LDA gives Au4VO4 (I-42m) a theoretical bandgap of 0.00 eV. GGA-PBEsol predicts that cubic BaZrO3 (Pm-3m, cubic) (under uniaxial strain of -1.2% in the [111] direction) has a hole effective mass (harmonic mean over directions) of 1.157 m0, an E(ε) − E(0) of 1.575 meV/atom and a uniaxial stress (tension positive) of -2.711 GPa. GGA-PBEsol gives Cr3Ge (Pm-3m, cubic) (under biaxial strain of -0.75% in the (111) plane) a DOS near E_F (about ±0.2 eV) of 1.411 states/eV per atom, a mean Fermi velocity ⟨v_F⟩ of 2.300 10⁵ m/s, an E(ε) − E(0) of 1.460 meV/atom and a ⟨σ_∥⟩ (tension positive) of -2.431 GPa. GGA-PBEsol gives KCrP2O7 (C2, monoclinic) a formation energy from the elements of -2.26 eV/atom. SevenNet-l3i5 (machine-learned potential) gives BaSrNb2O6 (P4/mmm, tetragonal) (under biaxial strain of +3% in the (100) plane) a volume per atom of 14.6 A^3/atom. rSCAN gives L12 NiAu3 a theoretical bandgap of 0.00 eV. r²SCAN gives CdAl2SnO6 (P-6m2, hexagonal) (at 9 GPa) a volume per atom of 11.5 A^3/atom. PBE+D3(BJ) gives TaIrS4 (Pmn21, orthorhombic) (under biaxial strain of -0.8% in the (001) plane) an E(ε) − E(0) of 1.726 meV/atom and a ⟨σ_∥⟩ (tension positive) of -1.776 GPa. r²SCAN gives Nb3Ag (P2/m, monoclinic) a mass density of 9.031 g/cm³, an average nearest-neighbor distance of 2.699 Å, a cell parameter a of 2.699 Å, a unit-cell parameter b of 4.748 Å, a lattice constant c of 5.620 Å and a conventional unit-cell parameter β of 99.27 deg. PBE+D3(BJ) gives NbReS2Se2 (R3m) (+3% biaxial strain in the (0001) plane) an E(ε) − E(0) of 20.40 meV/atom and a ⟨σ_∥⟩ (tension positive) of 5.770 GPa. GGA-PBEsol gives Al3Ta3N8 (Pm) an effective mass of electrons of 0.95 m0. LDA gives SrCaZr2O6 (Imm2) (at 20 GPa) a volume per atom of 11.8 A^3/atom. GGA-PBE predicts that NaCrO2 (C2/m) (remark: doubtful) has an effective mass of electrons of 1.23 m0. LDA predicts that La2ScAlN4 (R3m) (remark: doubtful: it includes the strain energy of another functional's geometry) has a formation energy from the elements of -1.45 eV/atom. SevenNet-l3i5 (machine-learned potential) gives YScTa2O8 (P2) (-1.6% biaxial strain in the (001) plane) a volume per atom of 12.3 A^3/atom. PBE0 predicts that AgNbO3 (Pm-3m) has a theoretical bandgap of 3.46 eV. As measured, AgNbO3 (phase not stated) has a band gap of 2.7 eV.